{"compound": "baddeleyite-type hafnium oxide", "system": "H_i–N_i pair, net spin 1 μB at charge +3 and 0 μB at charge +2, in a metastable form at charge +2", "method": "HISS", "remark": "the pair isn't bound at some charges; such values missed their lab check", "vertical PL energy, conduction band electron captured by the defect at q = +3 [eV]": 2.04, "E_opt (vertical), electron photoionization to the conduction band from charge +2 [eV]": 6.16}